* (100) monoclinic ZrCl<sub>4</sub> surface (space group No. 13), top layer Cl, then Cl and Zr, from the bulk band edges: HSE06 conduction band minimum below the vacuum level 4.0 eV
* (100) orthorhombic Rb<sub>2</sub>CrO<sub>4</sub> surface (space group No. 62), top layer Rb, then 2 O, O, Cr and O, from the bulk band edges: HSE06 conduction band minimum below the vacuum level 2.6 eV
* jadeite (NaAlSi2O6) (space group C2/c), (100) surface, ending in half a plane of NaAl over O, from the bulk band edges: r2SCAN conduction band minimum below the vacuum level -0.8 eV
* (001) orthorhombic Cs<sub>2</sub>ZnCl<sub>4</sub> surface (space group No. 62), top layer Cs, then 2 Cl, from the bulk band edges: HSE06 conduction band minimum below the vacuum level 1.0 eV
* (105) tetragonal Ba<sub>3</sub>In<sub>2</sub>O<sub>5</sub>F<sub>2</sub> surface (space group No. 139), top layer a half-occupied layer of BaIn<sub>2</sub>O<sub>2</sub>, then Ba, from the bulk band edges: r2SCAN conduction band minimum below the vacuum level 1.0 eV
* (0001) trigonal BaCa(CO<sub>3</sub>)<sub>2</sub> surface (space group No. 150), top layer a half-occupied layer of Ca, then CO<sub>3</sub>, from the bulk band edges: HSE06 conduction band minimum below the vacuum level 0.0 eV
* SrNi2F6 (space group P-31m), (11-20) surface, ending in 2 F over F, from the bulk band edges: r2SCAN+U conduction band minimum below the vacuum level 2.7 eV
* (110) triclinic MnNbF<sub>6</sub> surface (space group No. 2), top layer F, then 2 F, from the bulk band edges: HSE06 conduction band minimum below the vacuum level 3.9 eV
* (001) melilite-type Na<sub>2</sub>ZnV<sub>2</sub>O<sub>7</sub> surface, top layer 2 Na, then 2 O, from the bulk band edges: HSE06 conduction band minimum below the vacuum level 1.6 eV
* (20-1) monoclinic Cu<sub>2</sub>MgIn<sub>2</sub>S<sub>5</sub> surface (space group No. 8), top layer a half-occupied layer of Cu, then S and In, from the bulk band edges: r2SCAN conduction band minimum below the vacuum level 4.0 eV
* (100) orthorhombic Ba<sub>3</sub>InP<sub>3</sub> surface (space group No. 62), top layer P, then Ba, from the bulk band edges: HSE06 conduction band minimum below the vacuum level 1.8 eV
* (100) orthorhombic Ca<sub>3</sub>C<sub>3</sub>Cl<sub>2</sub> surface (space group No. 63), top layer Ca<sub>3</sub>C<sub>3</sub>Cl<sub>2</sub>, then Ca<sub>3</sub>C<sub>3</sub>Cl<sub>2</sub>, from the bulk band edges: HSE06 conduction band minimum below the vacuum level 2.2 eV
* monoclinic Mn<sub>2</sub>VO<sub>3</sub>(PO<sub>4</sub>) (space group No. 8), (010) surface plane, top layer Mn, then O, from the bulk band edges: r2SCAN+U conduction band minimum below the vacuum level 4.0 eV
* (001) orthorhombic CoPSe surface (space group No. 61), top layer Se, then Co, from the bulk band edges: HSE06 conduction band minimum below the vacuum level 4.1 eV
* (111) monoclinic AlVW<sub>2</sub>O<sub>8</sub> surface (space group No. 13), top layer 2 O, then 2 O and 2 O, from the bulk band edges: r2SCAN+U conduction band minimum below the vacuum level 4.1 eV
* (0001) trigonal BaCaAg<sub>2</sub>As<sub>2</sub> surface (space group No. 164), top layer a half-occupied layer of Ba, then As, from the bulk band edges: r2SCAN+rVV10 (remark: The ionisation energy lies outside the usual range, so it may be wrong) conduction band minimum below the vacuum level 1.1 eV
* In3AlSb4 (space group P-43m), (210) surface, ending in Sb over 2 In, from the bulk band edges: HSE06 conduction band minimum below the vacuum level 3.7 eV
* (001) triclinic CsKMo<sub>3</sub>O<sub>10</sub> surface (space group No. 2), top layer O, then Cs, from the bulk band edges: r2SCAN conduction band minimum below the vacuum level 3.1 eV
* AgGaTeSe (space group Cc), (11-1) surface, ending in Ag over Se, from the bulk band edges: r2SCAN+rVV10 conduction band minimum below the vacuum level 4.4 eV
* (110) vacancy-ordered double perovskite Cs<sub>2</sub>SnCl<sub>6</sub> surface (space group No. 225), top layer 2 Cl, then Cs<sub>2</sub>SnCl<sub>2</sub>, from the bulk band edges: r2SCAN+rVV10 conduction band minimum below the vacuum level 4.6 eV
* (010) orthorhombic ZrMo<sub>2</sub>O<sub>8</sub> surface (space group No. 31), top layer a half-occupied layer of O, then O, Mo, 2 O, Zr, a half-occupied layer of O and O, from the bulk band edges: HSE06 conduction band minimum below the vacuum level 6.5 eV
* (100) quadruple perovskite CaCu<sub>3</sub>Mn<sub>4</sub>O<sub>12</sub> surface, top layer 2 O, then 2 O and 4 Mn, from the bulk band edges: HSE06 conduction band minimum below the vacuum level 6.3 eV
* (110) cubic Al<sub>4</sub>SbAs<sub>3</sub> surface (space group No. 215), top layer Al<sub>2</sub>SbAs, then Al<sub>2</sub>As<sub>2</sub>, from the bulk band edges: r2SCAN+rVV10 conduction band minimum below the vacuum level 4.4 eV
* (10-11) rhombohedral CuHPO<sub>4</sub> surface (space group No. 148), top layer Cu, then HO<sub>4</sub>, from the bulk band edges: r2SCAN conduction band minimum below the vacuum level 5.8 eV